DFT results

Crystal; Case; Method; Remark; Result
Al(hfac)Cl2 adsorbed on Al/Cu-terminated θ-CuAl2(101); hfac: hexafluoroacetylacetonate; rev-vdW-DF2; "this method missed its lab check; the surface itself rearranges"; "adsorption energy, with more negative values meaning stronger binding -1.66 eV; formation energy from Al(s), HCl(g), H2O(g), CH4(g), HF(g) and H2(g) 4.14 eV"
atomic Br adsorbed on Al-terminated Al3Ti(110) precovered with 8.6 Br per nm²; 1.4 nm² cell; optB88-vdW//rev-vdW-DF2; "the same calculation in rev-vdW-DF2 missed its lab check on clean surfaces; the surface itself rearranges; the layer rearranges into a lower form than its reference; an adsorbed state may be short-lived; the layer has a lower arrangement that the search missed; may include a further rebuilding of the surface"; "adsorption energy, with more negative values meaning stronger binding -1.58 eV; coverage-induced change in adsorption energy from the clean surface (positive if weaker) 1.65 eV"
SiHCl3 on the Si-terminated (10-12) surface of TaSi2 precovered with 7.9 Cl/nm²; surface cell area 1.53 nm²; rev-vdW-DF2; "this method missed its lab check on clean surfaces; the surface itself rearranges; the layer rearranges into a lower form than its reference; may include a further rebuilding of the surface"; adsorption energy, with more negative values meaning stronger binding -0.29 eV
Si2H6 adsorbed on Si-terminated Mo3Si(110) precovered with 14.8 F per nm²; 1.35 nm² cell; optB88-vdW//rev-vdW-DF2; "the same calculation in rev-vdW-DF2 missed its lab check on clean surfaces; the surface itself rearranges; the layer rearranges into a lower form than its reference; it may split as it lands; may include a further rebuilding of the surface"; adsorption energy, with more negative values meaning stronger binding -0.44 eV
MoO2Cl2 on an amorphous Ta2O5 film surface with [OH] = 4.7 nm⁻²; molecular adsorption, coverage 0.79 nm⁻²; HSE06-D3//r2SCAN+rVV10; "not checked against measurements; distant slab atoms move, so it may depend on the cell's size; one small patch, and a learned potential made the glass; the surface is metastable, as it has a lower form"; Ead (negative values indicate attraction to the surface) -1.61 eV
SiHMe3 adsorbed on amorphous HfO2 with 6.7 F per nm²; coverage 0.84 per nm², intact; HSE06-D3//r2SCAN+rVV10; "not checked against measurements; one small patch, and a learned potential made the glass; the surface is metastable, as it has a lower form"; Ead (negative values indicate attraction to the surface) -1.04 eV
CH3CH2OH on PF3/Mo(110) at a precoverage of 3.6 PF3/nm²; surface cell area 1.12 nm²; RPBE//rev-vdW-DF2; the same calculation in rev-vdW-DF2 missed its lab check on clean surfaces; "adsorption energy, with more negative values meaning stronger binding -0.47 eV; coverage-induced change in adsorption energy from the clean surface (positive if weaker) -0.33 eV"
SiMe3(NMe2) adsorbed on α-quartz SiO2(10-10) with 7.6 vicinal silanols per nm²; coverage 0.76 per nm², intact; rev-vdW-DF2//r2SCAN+rVV10; "the same calculation in r2SCAN+rVV10 missed its lab check; at best metastable, as a reacted form is lower in r2SCAN+rVV10"; Ead (negative values indicate attraction to the surface) -0.87 eV
GaMe3 adsorbed on zinc-blende ZnS(110), with one H2S for each top Zn, a third of them split into SH and H; molecular adsorption, coverage 0.82 nm⁻²; r2SCAN+rVV10; not checked against measurements; Ead (negative values indicate attraction to the surface) -0.77 eV
CF2 adsorbed on H-terminated diamond(111) (one H per surface C); molecular adsorption, coverage 1.14 nm⁻²; rev-vdW-DF2//r2SCAN+rVV10; not checked against measurements; Ead (negative values indicate attraction to the surface) -0.13 eV
acetylacetone (enol) adsorbed on Ge(110), with one H on each top Ge atom; coverage 0.74 per nm², intact; rev-vdW-DF2//r2SCAN+rVV10; not checked against measurements; Ead (negative values indicate attraction to the surface) -0.38 eV
aniline adsorbed on β-Si3N4(0001) with 6.0 Si-H and 6.0 NH per nm²; molecular adsorption, coverage 0.67 nm⁻²; HSE06-D3//r2SCAN+rVV10; not checked against measurements; Ead (negative values indicate attraction to the surface) -0.75 eV